otherwise clean GaAs(110), reaction Al(CH3)2* → AlCH3* + CH3* (decomposition of an adsorbed fragment; the group's CH3 moves to a surface Ga atom that is bonded to its site, and its Al atom bonds to a surface As atom that is two bonds from its site) at two bonded surface atoms (Ga-CH3 and As-Al(CH3)2), 1.35 nm² cell
functional: r2SCAN+rVV10
remark: the surface rearranged as it relaxed
Bader charge of reacting As (TS): -1.16 e
Bader charge of reacting Ga (TS): 0.80 e
Bader charge of reacting Al (TS): 2.19 e
Bader charge of reacting C (TS): -0.47 e